First-principles data

Task: estimate the DFT (r2SCAN) result for Dy3S7Sc2 (C2/m).
Answer: second-order elastic constant C46 3.2 GPa